## orthorhombic Zr$_5$Rh$_2$In$_4$ (Pbam, no. 55), r²SCAN meta-GGA geometry, axes labelled b, a, c from longest to shortest
PBEsol + Boltzmann transport with a constant mean free path results
remark: not checked against measurements
Δρ$_⊥$/ρ$_0$ (orbital, averaged over three axes, Bλ = 100 T·nm): 5.0 %
Δρ$_⊥$/ρ$_0$ (orbital, averaged over three axes, Bλ = 1000 T·nm): 130 %
orbital Δρ/ρ (B ∥ I, three-axis average, Bℓ = 100 T nm): 1.8 %
orbital Δρ/ρ (B ∥ I, three-axis average, Bℓ = 1000 T nm): 25 %

## hexagonal Mg$_3$Sn (P6$_3$/mmc, no. 194), r2SCAN-optimized geometry
LAK + Boltzmann transport with a constant mean free path results
remark: not checked against measurements
Δρ$_⊥$/ρ$_0$ (orbital, averaged over three axes, Bλ = 100 T·nm): 2.7 %
Δρ$_⊥$/ρ$_0$ (orbital, averaged over three axes, Bλ = 1000 T·nm): 72 %
orbital Δρ/ρ (B ∥ I, three-axis average, Bℓ = 100 T nm): 1.3 %
orbital Δρ/ρ (B ∥ I, three-axis average, Bℓ = 1000 T nm): 23 %

## hexagonal Ba$_5$Al$_5$Sn (P$\bar{6}$m2, no. 187), r2SCAN-optimized geometry
LAK + Boltzmann transport with a constant mean free path results
remark: not checked against measurements
Δρ$_⊥$/ρ$_0$ (orbital, averaged over three axes, Bλ = 100 T·nm): 0.96 %
Δρ$_⊥$/ρ$_0$ (orbital, averaged over three axes, Bλ = 1000 T·nm): 27 %
orbital Δρ/ρ (B ∥ I, three-axis average, Bℓ = 100 T nm): 0.19 %
orbital Δρ/ρ (B ∥ I, three-axis average, Bℓ = 1000 T nm): 2.9 %

## rhombohedral Zr$_3$O (R$\bar{3}$c, no. 167), r2SCAN-optimized geometry
HSE06 + Boltzmann transport with a constant mean free path results
remark: not checked against measurements
Δρ$_⊥$/ρ$_0$ (orbital, averaged over three axes, Bλ = 100 T·nm): 2.7 %
Δρ$_⊥$/ρ$_0$ (orbital, averaged over three axes, Bλ = 1000 T·nm): 63 %
orbital Δρ/ρ (B ∥ I, three-axis average, Bℓ = 100 T nm): 1.0 %
orbital Δρ/ρ (B ∥ I, three-axis average, Bℓ = 1000 T nm): 11 %

## ScPtGa (Pnma), r2SCAN structure, axes b < a < c
PBEsol + Boltzmann transport with a constant mean free path results
remark: not checked against measurements
Δρ$_⊥$/ρ$_0$ (orbital, averaged over three axes, Bλ = 100 T·nm): 2.2 %
Δρ$_⊥$/ρ$_0$ (orbital, averaged over three axes, Bλ = 1000 T·nm): 49 %
orbital Δρ/ρ (B ∥ I, three-axis average, Bℓ = 100 T nm): 0.94 %
orbital Δρ/ρ (B ∥ I, three-axis average, Bℓ = 1000 T nm): 16 %

## orthorhombic YPdSi (Pmmn, no. 59), r2SCAN cell and atomic positions, with b > c > a
HSE06 + Boltzmann transport with a constant mean free path results
remark: not checked against measurements
Δρ$_⊥$/ρ$_0$ (orbital, averaged over three axes, Bλ = 100 T·nm): 2.4 %
Δρ$_⊥$/ρ$_0$ (orbital, averaged over three axes, Bλ = 1000 T·nm): 48 %
orbital Δρ/ρ (B ∥ I, three-axis average, Bℓ = 100 T nm): 0.85 %
orbital Δρ/ρ (B ∥ I, three-axis average, Bℓ = 1000 T nm): 12 %

## orthorhombic Hf$_3$AlN (Cmcm, no. 63), r2SCAN cell and atomic positions, with b > c > a
PBEsol + Boltzmann transport with a constant mean free path results
remark: not checked against measurements
Δρ$_⊥$/ρ$_0$ (orbital, averaged over three axes, Bλ = 100 T·nm): 1.4 %
Δρ$_⊥$/ρ$_0$ (orbital, averaged over three axes, Bλ = 1000 T·nm): 46 %
orbital Δρ/ρ (B ∥ I, three-axis average, Bℓ = 100 T nm): 0.61 %
orbital Δρ/ρ (B ∥ I, three-axis average, Bℓ = 1000 T nm): 17 %

## LiPdGa2 (Fm-3m), r2SCAN structure
LAK + Boltzmann transport with a constant mean free path results
remark: not checked against measurements
Δρ$_⊥$/ρ$_0$ (orbital, averaged over three axes, Bλ = 100 T·nm): 0.62 %
Δρ$_⊥$/ρ$_0$ (orbital, averaged over three axes, Bλ = 1000 T·nm): 19 %
orbital Δρ/ρ (B ∥ I, three-axis average, Bℓ = 100 T nm): 0.47 %
orbital Δρ/ρ (B ∥ I, three-axis average, Bℓ = 1000 T nm): 17 %

## Zr5Pb3Te (P63/mcm), r2SCAN structure
r2SCAN + Boltzmann transport with a constant mean free path results
remark: not checked against measurements
Δρ$_⊥$/ρ$_0$ (orbital, averaged over three axes, Bλ = 100 T·nm): 3.6 %
Δρ$_⊥$/ρ$_0$ (orbital, averaged over three axes, Bλ = 1000 T·nm): 130 %
orbital Δρ/ρ (B ∥ I, three-axis average, Bℓ = 100 T nm): 1.5 %
orbital Δρ/ρ (B ∥ I, three-axis average, Bℓ = 1000 T nm): 38 %

## tetragonal Zr$_3$Cu$_4$Si$_6$ (I4/mmm, no. 139), r2SCAN-optimized geometry
HSE06 + Boltzmann transport with a constant mean free path results
remark: not checked against measurements
Δρ$_⊥$/ρ$_0$ (orbital, averaged over three axes, Bλ = 100 T·nm): 3.7 %
Δρ$_⊥$/ρ$_0$ (orbital, averaged over three axes, Bλ = 1000 T·nm): 84 %
orbital Δρ/ρ (B ∥ I, three-axis average, Bℓ = 100 T nm): 1.7 %
orbital Δρ/ρ (B ∥ I, three-axis average, Bℓ = 1000 T nm): 23 %

## cubic Li$_2$AgIn (F$\bar{4}$3m, no. 216), r2SCAN-optimized geometry
r2SCAN+SOC + Boltzmann transport with a constant mean free path results
remark: not checked against measurements
Δρ$_⊥$/ρ$_0$ (orbital, averaged over three axes, Bλ = 100 T·nm): 0.40 %
Δρ$_⊥$/ρ$_0$ (orbital, averaged over three axes, Bλ = 1000 T·nm): 17 %
orbital Δρ/ρ (B ∥ I, three-axis average, Bℓ = 100 T nm): 0.23 %
orbital Δρ/ρ (B ∥ I, three-axis average, Bℓ = 1000 T nm): 9.3 %

## orthorhombic Ba$_3$Pt$_4$Al$_4$ (Cmcm, no. 63), r2SCAN-optimized geometry with lattice parameters b < a < c
HSE06 + Boltzmann transport with a constant mean free path results
remark: not checked against measurements
Δρ$_⊥$/ρ$_0$ (orbital, averaged over three axes, Bλ = 100 T·nm): 4.2 %
Δρ$_⊥$/ρ$_0$ (orbital, averaged over three axes, Bλ = 1000 T·nm): 78 %
orbital Δρ/ρ (B ∥ I, three-axis average, Bℓ = 100 T nm): 1.8 %
orbital Δρ/ρ (B ∥ I, three-axis average, Bℓ = 1000 T nm): 26 %